Simulation summary

We ran vdW-DF-C09 on the (010) face of orthorhombic zirconium manganese germanide (ZrMnGe) (Pnma, No. 62) (5.6 Å film) and found that its density of electronic states g(E) within roughly 0.2 eV on either side of the Fermi level is 0.957 states/eV per atom, its spin polarisation of the electronic states near the Fermi level is -2.61 % and its maximum local spin moment is 3.384 μ_B.
We ran r2SCAN+D3(BJ) on rhombohedral Rh2AgSn4 intermetallic (R-3m, No. 166) and found that its density of electronic states g(E) within roughly 0.2 eV on either side of the Fermi level is 0.385 states/eV per atom.
When orthorhombic ZrAu3 intermetallic (Pmmn, No. 59) is calculated with mBEEF, the density of electronic states g(E) within roughly 0.2 eV on either side of the Fermi level is 0.449 states/eV per atom.
We ran vdW-DF3-opt1 on the (100) face of orthorhombic TaNi5 intermetallic (Cmmm, No. 65) (5.4 Å film) and found that its density of electronic states g(E) within roughly 0.2 eV on either side of the Fermi level is 1.119 states/eV per atom.
When the (110) face of cubic ZrAu2Ga intermetallic (Fm-3m, No. 225) (9.3 Å film) is calculated with r2SCAN, the density of electronic states g(E) within roughly 0.2 eV on either side of the Fermi level is 0.652 states/eV per atom.
We ran BLYP on a (0001) film of Cr3N2 (about 7 Å thick, with C for the outermost N) and found that its density of electronic states g(E) within roughly 0.2 eV on either side of the Fermi level is 1.044 states/eV per atom.
We ran HSE06 on the (11-20) face of hexagonal Co2PdNi intermetallic (P-6m2, No. 187) (6.4 Å film) (remark: doubtful: the cells may be in different spin or electronic states, so their differences needn't come from the stated change) and found that its density of electronic states g(E) within roughly 0.2 eV on either side of the Fermi level is 0.169 states/eV per atom, its spin polarisation of the electronic states near the Fermi level is 48.41 % and its maximum local spin moment is 2.269 μ_B.
When a (001)-oriented slab of hafnium vanadium oxide (HfVO4) (about 10 Å thick ({110} on the underlying tetragonal axes), with S for the outermost O) is calculated with r2SCAN, the density of electronic states g(E) within roughly 0.2 eV on either side of the Fermi level is 0.178 states/eV per atom, the spin polarisation of the electronic states near the Fermi level is 75.00 % and the maximum local spin moment is 1.704 μ_B.
When the (110) face of tetragonal Sr2Cu intermetallic (I4/mmm, No. 139) (8.0 Å film) is calculated with r2SCAN+D3(BJ), the density of electronic states g(E) within roughly 0.2 eV on either side of the Fermi level is 0.962 states/eV per atom.
We ran r2SCAN on the (100) face of tetragonal CoPt2Cu intermetallic (I4/mmm, No. 139) (5.7 Å film) and found that its density of electronic states g(E) within roughly 0.2 eV on either side of the Fermi level is 0.810 states/eV per atom, its spin polarisation of the electronic states near the Fermi level is -45.15 % and its maximum local spin moment is 2.331 μ_B.
When the (11-20) face of hexagonal ZrAuCu intermetallic (P-6m2, No. 187) (8.9 Å film) is calculated with HISS, the density of electronic states g(E) within roughly 0.2 eV on either side of the Fermi level is 0.651 states/eV per atom.
We ran PBEsol on the (110) face of tetragonal Ti4CoZn3 intermetallic (P4/mmm, No. 123) (10.7 Å film) and found that its density of electronic states g(E) within roughly 0.2 eV on either side of the Fermi level is 0.898 states/eV per atom, its spin polarisation of the electronic states near the Fermi level is 3.13 % and its maximum local spin moment is 0.868 μ_B.
We ran r2SCAN on the (101) face of tetragonal Y5Sn3 intermetallic (I4/mcm, No. 140) (5.4 Å film) and found that its density of electronic states g(E) within roughly 0.2 eV on either side of the Fermi level is 0.916 states/eV per atom.
When the (11-20) face of trigonal Zr2Pd3NiAl2 intermetallic (P3m1, No. 156) (4.2 Å film) is calculated with PBEsol, the density of electronic states g(E) within roughly 0.2 eV on either side of the Fermi level is 0.838 states/eV per atom.
When a 2D form of trigonal tin sesquiselenide (Sn2Se3) (P-3m1, No. 164) (2 layers) is calculated with rev-vdW-DF2, the density of electronic states g(E) within roughly 0.2 eV on either side of the Fermi level is 0.410 states/eV per atom.
We ran PBEsol on the (100) face of tetragonal BaAg2In2 intermetallic (P4/nmm, No. 129) (4.8 Å film) and found that its density of electronic states g(E) within roughly 0.2 eV on either side of the Fermi level is 0.645 states/eV per atom.